Calculated properties

TiMoSi2 [Pmm2] by DFT (r2SCAN) => near-Fermi-level density of states (DOS, window half-width ≈ 0.2 eV) 0.426 states/eV per atom, average vF 5.638 10⁵ m/s
wurtzite ZnO [P63mc], at 4 GPa by DFT-PBEsol => relative volume change -2.542 %